Crystal & System & Functional & Remark & Longitudinal force constant Φ$_{L}$(Y–O) for the 2 O atoms nearest to Y [eV/Å²] & Y–O stretching force constant for the 3rd to 6th nearest O atoms [eV/Å²] \\
\hline
argutite (GeO$_{2}$) & substitutional yttrium impurity at the germanium site (Y$_{\mathrm{Ge}}$), charge state -1 & r2SCAN & rough, as an atom is too loosely held to be harmonic & 10.9 & 9.9 \\